DFT results

dissociation of adsorbed HCHO into adsorbed CH2 and O on Rh(111) at an EtCp precoverage of 1.9 nm⁻², lateral cell area: 1.57 nm²
functional: harmonic transition-state theory on rev-vdW-DF2
remark: this method missed its lab check on clean surfaces' barriers; any barrier to entering the layer is left out
log10 of the probability of reaction per impinging gas molecule at 300 °C, provided the layer does not block it: -4.2

bond-breaking step Ru(CH2CHCHCH2)(CO)3* → Ru(CH2CHCHCH)(CO)3* + H* on hydrogen-precovered ruthenium (0001), 10.1 H nm⁻², lateral cell area: 1.59 nm²
functional: harmonic transition-state theory on optB88-vdW//rev-vdW-DF2
remark: the same calculation in rev-vdW-DF2 missed its lab check on clean surfaces' barriers; the search may have missed a lower arrangement of the layer; may be too fast, as any rise to the separated fragments isn't counted
log10 of the probability of reaction per impinging gas molecule at 300 °C, provided the layer does not block it: 0.0

the reaction HCOOH* → HCO* + OH* on Mo(321) precovered with 9.0 CO per nm², 1.11 nm² cell
functional: harmonic transition-state theory on r2SCAN+rVV10//rev-vdW-DF2
remark: the same calculation in rev-vdW-DF2 missed its lab check on clean surfaces' barriers; the layer has a lower arrangement that the search missed; the barrier may be too high, as the path starts above the reactants' lowest state; the layer rearranges into a higher form than its reference, and a lower one may exist; the search may have missed a lower arrangement of the layer; any barrier to entering the layer is left out
log10 of the probability of reaction per impinging gas molecule at 300 °C, provided the layer does not block it: 0.0

reaction Ir(MeCp)(cod)* → Ir(cyclo[C(CH2)CHCHCHCH])(cod)* + H* on Ir(111) precovered with 7.4 O per nm², 1.61 nm² cell, cod: 1,5-cyclooctadiene
functional: harmonic transition-state theory on rev-vdW-DF2
remark: this method missed its lab check on clean surfaces' barriers; any barrier to entering the layer is left out; may be too fast, as any rise to the separated fragments isn't counted
log10 of the probability of reaction per impinging gas molecule at 300 °C, provided the layer does not block it: -3.1